Crystal & Case & Method & Remark & Result \\
\hline
rutile GeO$_2$ (P42/mnm) with Si/(Si+Ge) = 6.25% (2.2×10²¹ cm⁻³) & periodic neutral impurities, r2SCAN lattice of the undoped host, spin-orbit coupling neglected & HSE06 on r²SCAN geometries & not checked against measurements & number of free carriers per dopant atom in the host bands 0.00; calculated undoped host band gap 3.719 eV; calculated eigenvalue gap between occupied and empty bands of the doped system on the k-mesh used 3.719 eV \\
H-decorated O vacancy near the interface of amorphous La$_2$O$_3$ on amorphous SiO$_2$ & 0.3 Å deep in a-SiO$_2$, measured from interface 1 & HISS & one site in one model; includes a wider rearrangement of the stack; its depth differs with its charge; the same calculation in HSE06 missed its lab check & E$_t$ − E$_v$ (+1/-1), a-La$_2$O$_3$ 4.52 eV \\